Calculated properties

## SrCaOBrCl(211) (space group C2/m, no. 12)
r2SCAN meta-GGA results
surface energy σ: 0.41 J/m2

## CaBiO2Cl(107) (space group I4mm, no. 107)
r2SCAN+rVV10 results
surface energy σ: 0.57 J/m2

## LiAlSiTe2Se2(031) (space group C2, no. 5)
r2SCAN+rVV10 results
surface energy σ: 0.54 J/m2

## Sc6AgPb(10-10) (space group P-6m2, no. 187)
r2SCAN meta-GGA results
surface energy σ: 1.12 J/m2

## Ba11Bi4Te5(110) (space group Cc, no. 9)
r2SCAN+rVV10 results
surface energy σ: 0.52 J/m2

## Ag15Cd8ZnGe7BSe32(101) (space group P1, no. 1)
r2SCAN meta-GGA results
surface energy σ: 0.32 J/m2

## LaCo2Al9 (space group P6/mmm), (11-21) surface, no spin
DFT (PBEsol) results
surface energy σ: 1.47 J/m2

## Sc7Ta2N11 (space group P4/mmm), (110) surface
r2SCAN+rVV10 results
surface energy σ: 1.43 J/m2

## B2 MgTl(110) (space group Pm-3m, no. 221)
r2SCAN meta-GGA results
surface energy σ: 0.42 J/m2

## Zr2VMnGe2 (space group P-4m2), (110) surface
r2SCAN meta-GGA results
surface energy σ: 1.73 J/m2

## L12 Fe3Ge(211)
r2SCAN meta-GGA results
surface energy σ: 1.99 J/m2

## In2S (space group P63/mmc), (10-12) surface
r2SCAN meta-GGA results
remark: perhaps lowered by a distortion
surface energy σ: 0.16 J/m2